Simulation summary

When TaIrZn2 in Pmmn is calculated with DFT (r2SCAN), the Ta 5d orbital occupancy per atom is 4.3, the Ta 5d-band center vs. EF (occupied states) is -2.90 eV, the Ir 5d orbital occupancy per atom is 8.1, the Ir 5d-band center vs. EF (occupied states) is -3.62 eV, the Zn 3d orbital occupancy per atom is 9.9 and the Zn 3d-band center vs. EF (occupied states) is -7.67 eV.